First-principles data

crystal	system	method	remark	incident electron energy at maximum ionization cross section [eV]
gaseous Si2H4	name: disilene	binary-encounter-Bethe (BEB) theory on G0W0 levels//ωB97X-D3(BJ)	not checked against measurements	52